First-principles data

A neutral nitrogen vacancy (VN) (next to 2 Ti and 4 Zr) in Ti2ZrN3 in I4/mmm (calculated in a cell of 30 atoms) was studied in r2SCAN, where its density of states within about 0.4 eV of the Fermi energy equals 0.407 states/eV per atom.
Substitutional iodine on the chlorine site (ICl) in B1 AgCl (sublattice concentration 1/16) was studied in r2SCAN, where its theoretical largest spacing between adjacent energy levels near the Fermi level equals 1.319 eV and its theoretical ε(lowest unoccupied) − ε(highest occupied) equals 1.319 eV. In the lab, undoped AgCl (rock-salt, Fm-3m) shows a band gap of 3.2 eV (300 K, indirect).
The (1 0 0) facet of Cd2SSe in Pmn2_1 (8.4-Å-thick slab) was studied in rVV10, where its electron affinity equals 4.57 eV.
Within PBE, neutral palladium on the germanium site (PdGe) (next to 6 Pd and 3 Ti) in PdTiGe in P31m (calculated in a cell of 27 atoms) is found to have a density of states within about 0.4 eV of the Fermi energy of 0.689 states/eV per atom.
W3S5Se in Cm was studied in PBE+D3(BJ), where its formation enthalpy equals -0.90 eV per atom.
Substitutional arsenic on the sulfur site (AsS) (site 2 of 2) in Zn3S2Se in P3m1 (sublattice concentration 1/8) was studied in PBE+U (remark: doubtful: the moment doesn't fit the electron count, so bands are partly filled on this k-mesh), where its total spin moment ms of the cell equals 0.557 Bohr magnetons and its maximum local spin moment equals 0.143 Bohr magnetons.
Within PBEsol, K3B2Ta2NbO12 in Amm2 is found to have a unit-cell parameter a of 3.902 Å, a cell parameter along the b axis of 15.27 Å and a unit-cell parameter c of 8.814 Å.
TiZrGe2 in R-3m was studied in PBE, where its density of states within about 0.2 eV of the Fermi energy equals 0.272 states/eV per atom and its average band velocity magnitude at EF equals 3.694 10⁵ m/s.
Fe3Co3LiSi4 in R3m was studied in PET-OMat-S (machine-learned potential), where its bulk modulus K equals 177 GPa.
A neutral tungsten interstitial (W(i)) in MoWSTe3 in P3m1 (24-atom host supercell, chemical potentials taken from the elemental phases) was studied in rSCAN (remark: doubtful: it includes the strain energy of another functional's geometry), where its ΔEf equals 4.54 eV.
RhIr3 in I4/mmm was studied in PBE, where its density of states within about 0.4 eV of the Fermi energy equals 1.013 states/eV per atom.
Ta5HfN6 in C2/m was studied in PBE, where its average distance d_avg from Ta to the 6 nearest atoms equals 2.234 Å.
Nb in Im-3m was studied in MACE-MPA-0 (machine-learned potential), where its C11 equals 233.4 GPa, its C12 equals 120.2 GPa and its C44 equals -16.71 GPa. Measurements on Nb (Im-3m) find a C11 of 246.5 GPa (bcc, single crystal, 300 K, adiabatic), a C12 of 134 GPa (single crystal, 298 K, adiabatic) and a C44 of 28.4 GPa (bcc).
Within r2SCAN+rVV10, KCNS in Pbcm is found to have a formation enthalpy of -0.59 eV per atom. Experiment gives it a formation enthalpy of -200.2 kJ/mol (298 K).
The (1 0 0) facet of BiLa4Sb in I4mm (7.0-Å-thick slab) was studied in PBE, where its average nearest-neighbour interatomic distance equals 3.324 Å, its vertical distance between the film's topmost and bottommost nuclei equals 5.873 Å and its shortest interatomic contact equals 3.245 Å.
Within HSE06, a (110) thin film of CuCl (around 9 angstroms thick, outermost chlorine swapped out for iodine) is found to have a theoretical lowest direct band-gap energy E_dir of 2.015 eV.
The (0 1 0) facet of Cd2CaC3N6 in C2/m (16.0-Å-thick slab) was studied in SCAN, where its ionization energy equals 5.43 eV.
Within LDA, the (11-20) facet of CdSrF4 in R-3m (7.9-Å-thick slab) is found to have an electron affinity of 2.69 eV.
A neutral aluminum vacancy (VAl) in CuAl in R-3m (calculated in a cell of 32 atoms) was studied in PBEsol, where its mean radial shift ⟨Δr⟩ of the defect's first neighbours (negative if inward) equals -0.024 Å and its maximum displacement of a host atom from its unrelaxed position equals 0.064 Å.
The (110) surface of TiTaGe2Si2 in F222 (8.4 Å film) was studied in r2SCAN, where its density of states within about 0.2 eV of the Fermi energy equals 0.551 states/eV per atom.
Within PBE, substitutional lead on the antimony site (PbSb) (6-fold site) in GeSb4Te4 in P-3m1 (sublattice concentration 1/16) is found to have a substitution energy of -0.70 eV.
The (0 0 1) facet of CoIrGeSi in P2_1 (14.1-Å-thick slab) was studied in PET-OMat-S (machine-learned potential), where its E_surf equals 1.63 J/m2.
tetragonal ZrOS in P4/nmm was studied in HSE06@PBE, where its theoretical largest spacing between adjacent energy levels near the Fermi level equals 1.883 eV and its theoretical ε(lowest unoccupied) − ε(highest occupied) equals 1.883 eV.
Al3Co6TaNi2 in Pmm2 was studied in PBEsol, where its formation enthalpy equals -0.27 eV per atom.
Within PBE, TaVN2 in Pmm2 is found to have a density of states within about 0.4 eV of the Fermi energy of 0.145 states/eV per atom.
In substituting for Ge (site 1 of 3) in Ge3Si in P-6m2 (1 in 24) was studied in r2SCAN, where its theoretical ε(lowest unoccupied) − ε(highest occupied) equals 0.000 eV.
Within PBEsol, La5LiSi4 in Amm2 is found to have an average distance d_avg from Li to the 4 nearest atoms of 2.836 Å.
A (001) thin film of KO4Cl (around 7 Å in thickness) was studied in LAK, where its electron affinity equals 1.75 eV.
Within PBE, Ni2HfTiO6 in R3 is found to have a bulk modulus K of 165 GPa.
Within r2SCAN, the (0 1 0) facet of Ge2Sc2SeTe4 in Cm (5.8-Å-thick slab) is found to have an ionization energy of 5.26 eV.
Within MACE-MPA-0 (machine-learned potential), VTi3ZrN5 in I4mm is found to have a formation enthalpy of -1.58 eV per atom.
Within PBEsol, AlZr2C MAX phase in P6_3/mmc is found to have a density of states within about 0.4 eV of the Fermi energy of 0.427 states/eV per atom.